Simulation summary

Compound & Space group & Case & Method & Remark & Result & measured \\
\hline
ZnNi$_4$Nb & F$\bar{4}$3m, No. 216 & - & r²SCAN, for the best-conducting or the mean polarisation & above a zero of ε1 at 0.22 eV that is too damped to count & lowest plasmon energy (best-conducting or mean polarization) 15.39 eV & - \\
AgK$_2$ & I4/mcm, No. 140 & (101) facet & r2SCAN meta-GGA & - & WF 2.15 eV & - \\
YZrONS & P-3m1 & - & r2SCAN meta-GGA & - & net spin moment 0.00 μ_B/atom & - \\
cassiterite (SnO$_2$) & - & - & r2SCAN meta-GGA & - & elastic shear modulus 99 GPa; elastic modulus (E) 255 GPa & shear modulus 98 GPa (polycrystal, 293 K), Young's modulus 236 GPa (298 K) \\
Cu3Al & Pmmn & (100) surface & r2SCAN meta-GGA & - & surface formation energy 1.52 J m-2 & - \\
TiUPa & P6$_3$/mmc, No. 194 & - & r2SCAN meta-GGA & - & formation energy -0.03 eV per atom & - \\
Nb$_5$O$_8$F$_7$ & C2/m, No. 12 & - & r²SCAN+rVV10 & the magnetic order is undecided & highest magnetic moment on any atom 0.07 Bohr magnetons; volume magnetization μ$_{0M}$ 0.00 T; absolute value of the spin polarization at E$_F$ 2 %; energy advantage of parallel spin alignment over the best alternative arrangement 1 meV per magnetic atom & - \\
Ta$_2$Ge & P$\bar{6}$2m, No. 189 & - & r2SCAN meta-GGA & - & net spin moment 0.00 μ_B/atom & - \\